| Compound | Symmetry | Case | Method | Remark | Result |
|---|---|---|---|---|---|
| InAl₂BN₄ | Cm | 6 GPa | PBE+D2 | - | theoretical smallest direct gap 2.024 eV |
| ordered Hf₁.₅Zr₀.₅CN | I4/mmm | (001) in-plane biaxial strain of -2.25%, no out-of-plane cell relaxation | r2SCAN | - | mean distance to the nearest neighbour 2.245 Å; shortest distance from C to its first shell of neighbours 2.245 Å; longest distance from C to its first shell of neighbours 2.319 Å |
| Si₅C₇ | Amm2 | - | r2SCAN+rVV10 | - | longest distance from C to its first shell of neighbours 1.734 Å |
| W₂TeO₉ | P4/mmm | - | PET-OMat-S (machine-learned potential) | without LO-TO splitting | highest zone-center phonon 951 cm-1 |
| AlBr3 | - | sheet | HSEsol | - | theoretical smallest direct gap 5.319 eV |
| SnCd2Se3 | I4/mmm | - | PBEsol | - | formation energy -0.45 eV/atom |
| NbWSe₄ | - | ultrathin sheet | PBEsol | - | mean distance to the nearest neighbour 2.536 Å; height between the outermost atoms 3.404 Å; lattice constant a 3.353 Å; lattice constant b 5.803 Å; mean distance from the Se site to its 3 nearest neighbours 2.555 Å |
| MoNbAl₆ | C2/m | - | PBEsol | doubtful: it includes the strain energy of another functional's geometry | formation energy -0.34 eV/atom |
| CoRu₃Ni₂Si₃ | P3m1 | cell parameters taken from CoPt₃Ni₂Si₃ | PBE | - | density of states within about 0.2 eV of the Fermi level 1.075 states/eV per atom; spin polarisation near the Fermi level -4.47 %; largest spin moment on one atom 1.649 μB |
| C40 vanadium disilicide | - | ε_[11-20] = -4.5%, uniaxial | r2SCAN | - | density of states within about 0.2 eV of the Fermi level 0.555 states/eV per atom |
| IrWO₅ | Amm2 | - | PBEsol | - | volume 12.9 Å³/atom |
| ordered Mg₀.₃₇₅Cd₀.₆₂₅O | P3m1 | - | MACE-MPA-0 (machine-learned potential) | - | shear modulus (Hill average) 25.90 GPa; Young's modulus (Hill average) 71.04 GPa; elastic constant C11 121.8 GPa; elastic constant C12 66.94 GPa; elastic constant C13 74.47 GPa; elastic constant C33 165.5 GPa |
| AuCuSn₂ | Pnnm | - | WC | - | volume 20.9 Å³/atom |
| Ga2AlSb3 | I-4m2 | - | PBEsol | - | volume 28.8 Å³/atom |
| Heusler VFe₂Al | - | (110) in-plane biaxial strain of +2%, no out-of-plane cell relaxation | PBE | without LO-TO splitting | highest zone-center phonon 361 cm-1 |
| Cd4S3Se | Amm2 | +1.5% uniaxial strain along [010] | HSE06 | - | theoretical smallest direct gap 1.772 eV |